PET-OMat-S (machine-learned potential) predicts that FeNiB2 (Amm2) (-0.5% biaxial strain in the (001) plane) has a strain energy per atom of 0.487 meV/atom and a mean in-plane normal stress in the tension-positive convention of -2.023 GPa.